According to r2SCAN, tetragonal PtCaGeSi₂ (I4mm, No. 107) has a partial DOS of Ca 3d states at EF per eV and Ca atom of 0.14, a partial DOS of Pt 5d states at EF per eV and Pt atom of 0.17, a partial DOS of Ge 4s states at EF per eV and Ge atom of 0.015, a partial DOS of Ge 4p states at EF per eV and Ge atom of 0.28 and a partial DOS of Si 3p states at EF per eV and Si atom of 0.24. According to r2SCAN, orthorhombic scandium iron germanide (Sc₄FeGe₈) (Pmm2, No. 25) has an electron occupation of the 3d subshell per scandium atom of 1.9, a Sc 3d-band center vs. EF (occupied states) of -2.06 eV, an electron occupation of the 3d subshell per iron atom of 7.0, a Fe 3d-band center vs. EF (occupied states) of -2.30 eV, an electron occupation of the 4s subshell per germanium atom of 1.4 and a Ge 4s-band center vs. EF (occupied states) of -8.63 eV. According to r²SCAN+rVV10, RbTl2RhBr6 (P21/c) has a ⟨q_Bader⟩(Rb) of 0.84 e, a ⟨q_Bader⟩(Tl) of 0.68 e, a ⟨q_Bader⟩(Rh) of 0.75 e and a ⟨q_Bader⟩(Br) of -0.49 e. At the r2SCAN level, orthorhombic Y₃Mg₂Au₃Sn intermetallic (Amm2, No. 38) shows a zz component of the Mg electric-field-gradient tensor in its principal axis system of -0.39 ×10²¹ V/m², a Mg-site field-gradient asymmetry parameter of 0.68, an absolute value of eQV_zz/h at the magnesium nucleus of 1.86 MHz, a maximum magnesium nuclear quadrupole resonance (NQR) frequency of 0.517 MHz, a zz component of the Sn electric-field-gradient tensor in its principal axis system of 10.7 ×10²¹ V/m² and a Sn-site field-gradient asymmetry parameter of 0.35.